First-principles data

Crystal & Case & Method & Bond length Al-O [Å] & Bond length Al-C [Å] \\
\hline
gaseous isopropoxodimethylaluminium dimer ([AlMe2(OiPr)]2) & Al atom (bonded to 2 O and 2 C; one of 2 alike), isolated gas-phase molecule & r2SCAN+rVV10 & 1.85 & 1.96 \\